SrCdF4 (space group I41/a) | PBEsol+D3 (remark: doubtful: it includes the strain energy of another functional's geometry) | formation energy -3.1 eV atom⁻¹
TiMn₂S₆ (space group P3̄m1, #164) | LDA (remark: doubtful: it includes the strain energy of another functional's geometry) | formation energy -0.9 eV atom⁻¹
Ba3HfZrSnO9 (space group P3m1) | r2SCAN | formation energy -3.3 eV atom⁻¹
LaZnGa (space group P63/mmc) | HSE06 | formation energy -0.6 eV atom⁻¹
LaLuPt₂ (space group Amm2, #38) | r2SCAN+SOC | formation energy -1.3 eV atom⁻¹
TiCu3 (space group Fm-3m) | r2SCAN+D3(BJ) | formation energy -0.1 eV atom⁻¹
rock salt BP | RPA@r2SCAN | formation energy 0.7 eV atom⁻¹; vs measured: BP (cubic, F-43m): formation enthalpy -115.5 kJ/mol, or -0.5985 eV/atom (298 K)
Sc4As3Sb (space group Cmmm) | HSE06 (remark: doubtful: it includes the strain energy of another functional's geometry) | formation energy -1.5 eV atom⁻¹
HfVB₄ (space group Pmma, #51), 2/2 SL | r2SCAN | formation energy -0.8 eV atom⁻¹
Lu₂AlGaN₄ (space group C2/m, #12) | SCAN (remark: doubtful: it includes the strain energy of another functional's geometry) | formation energy -1.3 eV atom⁻¹
MgPb₂SnS₄ (space group P2/m, #10) | vdW-DF3-opt1 | formation energy -0.8 eV atom⁻¹
La₂AuGe (space group Amm2, #38) | optB88-vdW | formation energy -0.9 eV atom⁻¹
ZrGe₃Si₂N₈ (space group R3̄m, #166) | PBEsol | formation energy -0.5 eV atom⁻¹
ordered SrBr₁.₇₅Cl₀.₂₅ (space group Pm, #6) | PET-OMAD-S+D3(BJ) (machine-learned potential) | formation energy -2.5 eV atom⁻¹
Ga2Al4P3Bi3 (space group P-4m2) | SOGGA | formation energy 0.0 eV atom⁻¹
SrH₄O₂Cl₂ (space group C2/m, #12) | LDA | formation energy -1.7 eV atom⁻¹; vs measured: SrH4O2Cl2 (C2/c): formation enthalpy -1436 kJ/mol, or -1.654 eV/atom (single crystal)
Cu₂WBr₆ (space group R3̄, #148) | HSE06 (remark: doubtful: it includes the strain energy of another functional's geometry) | formation energy -0.5 eV atom⁻¹
La2Cu2GeGa (space group P-6m2) | HSE06 (remark: doubtful: it includes the strain energy of another functional's geometry) | formation energy -0.6 eV atom⁻¹
Y3O (space group P6322) | HSE06 (remark: doubtful: it includes the strain energy of another functional's geometry) | formation energy -1.4 eV atom⁻¹
LiAgZnSiSe₄ (space group I4̄, #82) | PBEsol | formation energy -0.6 eV atom⁻¹
Ta₂TiVN₄ (space group P4mm, #99) | vdW-DF-cx (remark: doubtful: it includes the strain energy of another functional's geometry) | formation energy -1.3 eV atom⁻¹
GeO₂ (space group I4/m, #87) | r2SCAN+rVV10 (remark: doubtful: it includes the strain energy of another functional's geometry) | formation energy -1.8 eV atom⁻¹; vs measured: GeO2 (β, trigonal, P3121): formation enthalpy -555 kJ/mol
Cd₃S₂Te (space group Imm2, #44) | r2SCAN | formation energy -0.7 eV atom⁻¹
CoNiCu (space group I4mm, #107) | AM05 | formation energy 0.1 eV atom⁻¹